r2SCAN+rVV10 predicts that the neutral point defect V_Te in rhombohedral ordered Sn0.5Ge0.5S0.5Te0.5 (R3m, no. 160) (28-atom supercell, elemental reference states) has a formation energy of 2.12 eV.